Simulation summary

Calculations on monoclinic C12H12O4 [C2/m] (1.5 GPa) with HSE06+D3(BJ) (remark: without LO-TO splitting) yield an ω_max(Γ) of 3222 cm⁻¹.

With PET-OMat-S (machine-learned potential), we obtain for tetragonal Co2Rh3Al3 [P4/mmm] (remark: without LO-TO splitting) an ω_max(Γ) of 350 cm⁻¹.

With MACE-MPA-0 (machine-learned potential), we obtain for rhombohedral Y5La3Sb8 [R-3m] (remark: without LO-TO splitting) an ω_max(Γ) of 164 cm⁻¹.

Calculations on cubic ZrCu4Cd [F-43m] with PET-OMat-S (machine-learned potential) (remark: without LO-TO splitting) yield an ω_max(Γ) of 301 cm⁻¹.